At the r2SCAN on HSE06 geometries level, Ga on Sn's site next to a vacancy of O in rutile SnO2 (space group P42/mnm) (charge +2, spin 1/2, about Cs symmetry, nucleus: Sn with 6 O at 2.02 to 2.21 Å, 2.21 Å from the atom with the most spin) (remark: the isotropic part lacks core polarization) shows a Fermi contact term of the ¹¹⁹Sn hyperfine interaction of 106 MHz and an A_dip(¹¹⁹Sn) (A∥ = A_iso + 2A_dip) of 4.62 MHz.
According to PBEsol on HSE06 geometries, a calcium–tin defect pair (Ca_Ga–Sn_Ga) in monoclinic Ga2O3 (charge +1, spin 1/2, on the Ga site with 6 O at a mean 2.00 Å and the Ga site with 6 O at a mean 2.00 Å, about C1 symmetry, nucleus: Sn with 6 O at 2.02 to 2.10 Å, part of the defect, 5.03 Å from the atom with the most spin) (remark: the isotropic part lacks core polarization) has a Fermi contact term of the ¹¹⁹Sn hyperfine interaction of 5.18 MHz and an A_dip(¹¹⁹Sn) (A∥ = A_iso + 2A_dip) of -0.17 MHz.
At the DD-PBE0 on HSE06 geometries level, a hafnium–tin defect pair (Hf_Si–Sn_Si) in alpha-quartz SiO2 (charge -1, spin 1/2, about C1 symmetry, nucleus: Sn with 4 O at 1.99 to 2.06 Å, part of the defect and with the most spin) (remark: a lower, rearranged state exists; the isotropic part lacks core polarization) shows a Fermi contact term of the ¹¹⁹Sn hyperfine interaction of -14479 MHz and an A_dip(¹¹⁹Sn) (A∥ = A_iso + 2A_dip) of -245 MHz.